isolated Ag(ads) on biaxially strained Al(111) (ε = −1.5%, compressive) / transition-state theory on r2SCAN+rVV10 (remark: not checked against measurements; only a scale, as the barrier is under 3 kT) / adatom hop rate per path along the easy diffusion direction at 25 °C 8.9e+10 s⁻¹ / adatom hop rate per path along the easy diffusion direction at 100 °C 1.5e+11 s⁻¹ / adatom hop rate per path along the easy diffusion direction at 250 °C 2.9e+11 s⁻¹ / adatom hop rate per path along the easy diffusion direction at 400 °C 4.1e+11 s⁻¹
amorphous SiO2 surface model (OH coverage = 4.1 nm⁻²), band of the Hf-N stretch of N bonded to two C and Hf (mixed with the skeletal bend at N bonded to two C and Hf; the 3rd highest in wavenumber of 3 such; one mode per cell) at the reacting site after the step O-H* + Hf(NEtMe)4 → O-Hf(NEtMe)3* + HNEtMe, 1.5 nm² cell / rev-vdW-DF2 (remark: not checked against measurements; one small patch, and a learned potential made the glass; the product may have lower forms) / absolute IR intensity A per cell (E-field perpendicular to the surface) 0.8 km/mol
Sn(C2H4NO2)(OH)5²⁻ (aq), octahedral, singlet, ligand bound by 1 amine N; ligand, in any protonation state: glycinate / B3LYP-D4/C-PCM with 12 explicit outer waters / average Sn–N(amine) bond length 2.283 Å / average tin–hydroxide bond distance 2.080 Å / number of solute–H···OH₂ hydrogen bonds to the outer waters 5 / total number of HBs accepted from the outer solvating waters 12
reaction Ru(C6H6)(chd)* → Ru(chd)* + C6H6* on Al-terminated RuAl(100) precovered with 4.3 C2H5 per nm², 1.61 nm² cell, chd: 1,3-cyclohexadiene / r2SCAN+rVV10//rev-vdW-DF2 (remark: the same calculation in rev-vdW-DF2 missed its lab check on clean surfaces' barriers; the barrier may be too high, as the path starts above the reactants' lowest state; the saddle has no imaginary mode on a rigid slab) / activation energy (E_a) relative to the adsorbed reactant state 1.95 eV / E_a,app (from the gas-phase reactant) 1.30 eV
Au(111) + 20.6 Cl/nm² (adsorbed on the bare surface), removal of one surface atom as AuCl(g), 0.87 nm² cell / rev-vdW-DF2//r2SCAN+rVV10 (remark: not checked against measurements; a lower structure may exist; a rebuilt layer, which a real surface needn't reach; an upper bound) / lowest removal energy found among the sites, with any ligands supplied by the surface 3.08 eV
amorphous InGaO_x (In/Ga = 2/1), In atom (bonded to 6 O; 2.37 Å from the defect) at interstitial H (charge -1; as a hydroxyl; nearest metals In at 2.4 Å, In at 2.5 Å, In at 2.5 Å, In at 2.6 Å and Ga at 3.0 Å) / r²SCAN (remark: not checked against measurements; a learned potential made the glass; metals trap two of the electrons, and in HSE06 such forms are almost never as stable as charge +1; includes a lasting rearrangement of the glass; without the cell's charged background, about 0.2 eV higher per unit of positive charge; with the core hole its sign may differ) / initial-state In 1s core-level binding energy shift relative to the In average in the defect-free film -0.37 eV / In 1s BE shift (initial state only, same atom, defective minus pristine) 0.14 eV
Ti2CN (space group I41/amd, #141), Ti-vacancy-assisted migration of Ti-site Cd, an ordered alloy / optB86b-vdW on r2SCAN geometries (remark: the same calculation in r2SCAN missed its lab check) / diffusion activation energy at constant vacancy concentration 4.17 eV
AlN (P63mc) with P on 2.78% of the N sites (1.3×10²¹ cm⁻³), periodic array of neutral dopants, at the undoped r2SCAN lattice, no spin-orbit coupling / HSE06 on r2SCAN geometries (remark: not checked against measurements; the valence band edge is ill-defined) / calculated average energy of the lowest dopant band in the gap above the VB edge 0.34 eV / calculated lower edge of the lowest in-gap impurity band relative to the VBM 0.27 eV / calculated top of the lowest impurity band in the gap above the valence band edge 0.60 eV / occupancy of the lowest-energy impurity band lying in the gap 100 % / fraction on P of the lowest impurity band in the gap 40 % / share of the lowest impurity band in the gap residing on P's neighboring atoms 15 %